With SevenNet-0 (machine-learned potential), we obtain for VMnFeGa in P4222 an incompressibility of 179 GPa.

With PBEsol, we obtain for TiRh in P4/mmm an incompressibility of 210 GPa.

Calculations on tetragonal GeLaNNi in No. 129 with PET-OMat-S (machine-learned potential) yield an incompressibility of 123 GPa.

With SevenNet-l3i5 (machine-learned potential), we obtain for tetragonal ClLuO4Sb2 in No. 123 an incompressibility of 82 GPa.

With MACE-MPA-0 (machine-learned potential), we obtain for tetragonal CMgSc2Sn in No. 123 an incompressibility of 89 GPa.

With PET-OMat-S (machine-learned potential), we obtain for tetragonal AsCrPt5 in No. 123 an incompressibility of 178 GPa.

With PBEsol, we obtain for tetragonal AlFeGa in No. 107 an incompressibility of 159 GPa.

With PBEsol, we obtain for tetragonal Au3Sc5 in No. 123 an incompressibility of 83 GPa.

Calculations on 1T-CCl2Sc2 with MACE-MPA-0+D3(BJ) (machine-learned potential) yield an incompressibility of 55 GPa.

With PBEsol, we obtain for hexagonal BaNi2Pd3 in No. 191 an incompressibility of 124 GPa.

Calculations on trigonal Hg6S2SeTe3 in No. 156 with SevenNet-l3i5 (machine-learned potential) yield an incompressibility of 36 GPa.

Calculations on tetragonal Se4SiY5 in No. 87 with PBEsol yield an incompressibility of 82 GPa.

Calculations on trigonal Al2As5In4P in No. 156 with PET-OMat-S+D3(BJ) (machine-learned potential) yield an incompressibility of 61 GPa.

Calculations on trigonal Cu2LaO4Sc in No. 164 with HSE06 yield an incompressibility of 119 GPa.

Calculations on orthorhombic CHfN2Nb3 in No. 44 with PET-OMAD-S (machine-learned potential) yield an incompressibility of 243 GPa.

Calculations on tetragonal CSiW4 in No. 124 with PET-MAD-S 1.6 (machine-learned potential) yield an incompressibility of 278 GPa.

Calculations on orthorhombic Ge2La3Pt2 in No. 71 with PET-OMat-S (machine-learned potential) yield an incompressibility of 70 GPa.

With HSE06+D3(BJ), we obtain for trigonal SSe3TaW in No. 164 an incompressibility of 69 GPa.

With SevenNet-l3i5 (machine-learned potential), we obtain for NiPtSi2 in Pmc21 an incompressibility of 166 GPa.

Calculations on C24H15F6O8NS8 in P-1 with rVV10 yield an incompressibility of 29 GPa.

With r2SCAN, we obtain for hexagonal CuGeSr in No. 194 an incompressibility of 59 GPa.

With SevenNet-0 (machine-learned potential), we obtain for orthorhombic CuV2Zn in No. 40 an incompressibility of 147 GPa.

Calculations on trigonal AlBiHRb in No. 156 with SG4 yield an incompressibility of 24 GPa.

With r2SCAN, we obtain for Pt4Fe4Ga in I4/mmm an incompressibility of 199 GPa.